DFT results

## cubic Ba2Sr2Au3 (#199)
r2SCAN results
interband imaginary permittivity ε″ at 3 eV: 1.4
interband imaginary permittivity ε″ at 5 eV: 6.3

## hexagonal LaPtP (#194)
r2SCAN results
interband imaginary permittivity ε″ at 0.5 eV: 24
interband imaginary permittivity ε″ at 0.75 eV: 14
interband imaginary permittivity ε″ at 1 eV: 10
interband imaginary permittivity ε″ at 1.25 eV: 26
interband imaginary permittivity ε″ at 1.5 eV: 19
interband imaginary permittivity ε″ at 2 eV: 9.4

## rhombohedral BaPd2PtIn4 (#166)
r2SCAN results
interband imaginary permittivity ε″ at 3 eV: 8.5
interband imaginary permittivity ε″ at 5 eV: 5.4

## CaLa2Mg9 (R-3m)
r2SCAN results
interband imaginary permittivity ε″ at 0.5 eV: 124
interband imaginary permittivity ε″ at 0.75 eV: 60
interband imaginary permittivity ε″ at 1 eV: 36
interband imaginary permittivity ε″ at 1.25 eV: 27
interband imaginary permittivity ε″ at 1.5 eV: 23
interband imaginary permittivity ε″ at 2 eV: 14

## Sb3Te2Se2 (C2/m)
r2SCAN+rVV10 results
interband imaginary permittivity ε″ at 0.5 eV: 22
interband imaginary permittivity ε″ at 0.75 eV: 13
interband imaginary permittivity ε″ at 1 eV: 12
interband imaginary permittivity ε″ at 1.25 eV: 20
interband imaginary permittivity ε″ at 1.5 eV: 26
interband imaginary permittivity ε″ at 2 eV: 33

## monoclinic Pd8Ga2Sb (#12)
r2SCAN results
interband imaginary permittivity ε″ at 0.5 eV: 80
interband imaginary permittivity ε″ at 0.75 eV: 44
interband imaginary permittivity ε″ at 1 eV: 27
interband imaginary permittivity ε″ at 1.25 eV: 22
interband imaginary permittivity ε″ at 1.5 eV: 19
interband imaginary permittivity ε″ at 2 eV: 15

## Ba2SrAu3 (P-3m1)
r2SCAN results
interband imaginary permittivity ε″ at 3 eV: 3.1
interband imaginary permittivity ε″ at 5 eV: 5.6

## monoclinic Zn4Ga3Al (#12)
r2SCAN results
interband imaginary permittivity ε″ at 3 eV: 11
interband imaginary permittivity ε″ at 5 eV: 2.5

## monoclinic Pd2Te2Se (#11)
r2SCAN results
interband imaginary permittivity ε″ at 0.5 eV: 95
interband imaginary permittivity ε″ at 0.75 eV: 64
interband imaginary permittivity ε″ at 1 eV: 41
interband imaginary permittivity ε″ at 1.25 eV: 31
interband imaginary permittivity ε″ at 1.5 eV: 26
interband imaginary permittivity ε″ at 2 eV: 18

## rhombohedral WMo3 (#166)
r2SCAN results
interband imaginary permittivity ε″ at 0.5 eV: 16
interband imaginary permittivity ε″ at 0.75 eV: 21
interband imaginary permittivity ε″ at 1 eV: 20
interband imaginary permittivity ε″ at 1.25 eV: 18
interband imaginary permittivity ε″ at 1.5 eV: 20
interband imaginary permittivity ε″ at 2 eV: 31

## rhombohedral Sc4Co2CuZn (#166)
r2SCAN results
interband imaginary permittivity ε″ at 0.5 eV: 36
interband imaginary permittivity ε″ at 0.75 eV: 23
interband imaginary permittivity ε″ at 1 eV: 17
interband imaginary permittivity ε″ at 1.25 eV: 14
interband imaginary permittivity ε″ at 1.5 eV: 10
interband imaginary permittivity ε″ at 2 eV: 17

## orthorhombic Ca2Ag5Zn4 (#71)
r2SCAN results
interband imaginary permittivity ε″ at 0.5 eV: 80
interband imaginary permittivity ε″ at 0.75 eV: 50
interband imaginary permittivity ε″ at 1 eV: 36
interband imaginary permittivity ε″ at 1.25 eV: 28
interband imaginary permittivity ε″ at 1.5 eV: 18
interband imaginary permittivity ε″ at 2 eV: 11

## tetragonal Mg2ZnIn (#123)
r2SCAN results
interband imaginary permittivity ε″ at 3 eV: 6.2
interband imaginary permittivity ε″ at 5 eV: 1.4

## monoclinic Ta5Ru6In (#10)
r2SCAN results
interband imaginary permittivity ε″ at 0.5 eV: 70
interband imaginary permittivity ε″ at 0.75 eV: 39
interband imaginary permittivity ε″ at 1 eV: 27
interband imaginary permittivity ε″ at 1.25 eV: 24
interband imaginary permittivity ε″ at 1.5 eV: 26
interband imaginary permittivity ε″ at 2 eV: 26

## cubic MgAlF6 (#225)
r2SCAN results
interband imaginary permittivity ε″ at 3 eV: 0.12
interband imaginary permittivity ε″ at 5 eV: 0.00

## monoclinic Pt5Ge2 (#15)
r2SCAN results
interband imaginary permittivity ε″ at 3 eV: 15
interband imaginary permittivity ε″ at 5 eV: 8.9